r2SCAN gives an In atom (bonded to 6 O; 3.44 Å from the defect) at interstitial H (charge +1; as a hydroxyl; nearest metals Zn at 2.5 Å, Ga at 2.5 Å, In at 2.6 Å, In at 3.4 Å and In at 3.4 Å) in a-InGaZnO₄ (remark: such values missed their lab check, which had only other elements; a learned potential made the glass) a ¹¹⁵In NMR quadrupolar coupling parameter C_Q of 304 MHz and a η_Q of 0.19.